Computed values

* Br$_3$CF (space group Pnma): GLLB-SC (remark: doubtful) mean electron effective mass 1.62 m_e
* MnSi$_2$V$_5$ (space group P$\bar{4}$m2), +1.5% uniaxial strain along [001]: AM05 calculated band gap 0.0 eV
* NNbO$_2$Pb (space group P4/mmm): WC calculated band gap 0.0 eV
* S$_2$Se$_4$V$_3$ (space group P3m1): rev-vdW-DF2 formation energy -0.8 eV/atom
* AgCuIn$_5$ (space group I4mm): MACE-MPA-0 (machine-learned potential) (remark: without LO-TO splitting) highest zone-center phonon frequency 116 cm-1
* CoCrIr$_2$ (space group Pmmn): WC density of states within about 0.2 eV of the Fermi level 0.926 states/eV per atom
* Br$_{12}$OsS$_2$ (space group C2/m): r2SCAN+rVV10 mean distance from the S site to its 3 nearest neighbours 2.253 Å
* Cs$_2$ScTe$_4$Y (space group P$\bar{3}$m1): DFT-PBEsol hole mass (harmonic mean over directions) 0.367 m_e, shear modulus (Hill average) 17.52 GPa, Young's modulus (Hill average) 44.14 GPa, elastic constant C11 48.80 GPa, elastic constant C12 19.41 GPa
* In$_2$IrMg$_4$Pd (space group P$\bar{6}$m2): DFT-PBEsol lowest optical phonon at the zone centre (negative if imaginary) 59.09 cm⁻¹
* CdMgSTe (space group I$\bar{4}$m2): DFT-PBEsol calculated band gap 0.0 eV
* InGaAlN3 (space group P3m1): DFT-PBEsol elastic Debye temperature 547.2 K
* ZrSnSe4 (space group Imm2): r2SCAN+rVV10 calculated smallest direct gap 0.947 eV